Simulation summary

crystal & symmetry & case & functional & remark & result \\
\hline
amorphous InGaZnO4 with a low mass density of 4.75 g cm⁻³ & - & Zn atom (bonded to 4 O; 3.38 Å from the defect) at an O vacancy holding one H (charge +1; as H on metal; the missing O was bonded to 3 In; nearest metals In at 1.9 Å, In at 2.1 Å, In at 2.1 Å, Zn at 3.2 Å and Zn at 3.4 Å) & HSE06 on r2SCAN geometries & such values missed their lab check; a learned potential made the glass & electric quadrupole interaction constant C_Q(⁶⁷Zn) 37.1 MHz \\
alpha-quartz SiO2 & P3221 & Cr on Si's site, net spin 1 μB at charge +1 and 2 μB at charge 0 & HISS & this method missed its lab check & (+/0) defect level above the top of the valence band 1.75 eV; (+/0) defect level below the bottom of the conduction band 7.22 eV \\
self-adatom on Ru(0001) precovered with 5.9 N atoms nm⁻² & - & 1.02 nm² cell & rev-vdW-DF2 & - & q_Bader(ads) 0.61 e; work function shift upon adsorption -0.66 eV; upper end of the adsorbate's harmonic vibrational spectrum 238 1/cm \\
clean Si(001)-(2×1) surface with one C substituted just below the reaction site & - & reaction SiH3CH3(g) → SiH2CH3* + H* (dissociative adsorption) at the two atoms of one dimer (bare Si and bare Si), 2.36 nm² cell & r2SCAN+rVV10 & this method missed its lab check on barriers & activation energy from the adsorbed state 0.28 eV; transition-state energy relative to the separated reactants -0.29 eV; reverse barrier 2.17 eV \\